We ran HSE06 hybrid DFT on orthorhombic O6 Pb2 Sc1 Ta1 (Pmm2, No. 25) and found that its theoretical bandgap energy is 3.6 eV.
When orthorhombic Nb1 O5 V1 (Pnma, No. 62) ((001) biaxial strain, ε = +3.6%) is calculated with DFT (PBEsol), the theoretical bandgap energy is 1.8 eV.
When Cu2CdSnO4 (P-3m1) (+1% biaxial strain in the (10-10) plane) is calculated with DFT (PBEsol), the theoretical bandgap energy is 0.0 eV.
When monoclinic As2 Nb3 P2 Ta1 (Cm, No. 8) (uniaxial [100] strain of +1.6%, laterally clamped) is calculated with DFT (PBE), the theoretical bandgap energy is 0.0 eV.
We ran HSE06 hybrid DFT on cubic Ca3 Cu8 (Im-3m, No. 229) and found that its theoretical bandgap energy is 0.0 eV.
We ran DFT (PBE) on ZrTiGe2Si2 (P2) and found that its theoretical bandgap energy is 0.0 eV.
We ran DFT-LDA on Sc2Al3BN6 (P3m1) and found that its theoretical bandgap energy is 2.4 eV.
We ran rev-vdW-DF2 on hexagonal C2 Si1 Ti1 (P63mc, No. 186) and found that its theoretical bandgap energy is 1.2 eV.